Computed values

We ran harmonic transition-state theory on optB88-vdW//rev-vdW-DF2 on the dissociation of CNH* into CN* and H* on Si-terminated hexagonal MoSi2(10-11) (remark: the same calculation in rev-vdW-DF2 missed its lab check on barriers; the surface itself rearranges) and found that its log10 of the backward rate constant in s⁻¹ (300 °C, per site at unit coverages) is 1.3.

When the reaction Mo((CH3)3CN)2(N(CH3)2)2* → Mo((CH3)3CN)(N(CH3)2)2* + (CH3)3CN* on Mo(110) precovered with 9.1 O per nm² (in-plane cell area 1.75 nm²) is calculated with harmonic transition-state theory on rev-vdW-DF2 (remark: this method missed its lab check on clean surfaces' barriers), the log10 of the backward rate constant in s⁻¹ (300 °C, per site at unit coverages) is -13.2 and the log10 of the reaction probability per collision from the gas (300 °C, if the layer doesn't block it) is 0.0.